Simulation summary

When Ni4Re [I4/m, No. 87] is calculated with PET-OMat-S (machine-learned potential), the incompressibility is 236 GPa. We ran PBEsol on YAu4Li2 [I4/mmm, No. 139] (in the unit cell of YAu4Ag2) and found that its mean density of states in a window of roughly ±0.2 eV centred on EF is 0.459 states/eV per atom. When AuSbAs [P213, No. 198] (1 GPa) is calculated with r²SCAN, the 589 nm reflectivity is 59.44 %, the refractive index at 589 nm is 3.851, the k (589 nm) is 3.800, the refractive index at 193 nm is 1.156 and the k (193 nm) is 2.025. When Ir2CoAl3 [P4/mmm] is calculated with PBEsol, the ΔHf is -0.85 eV per atom.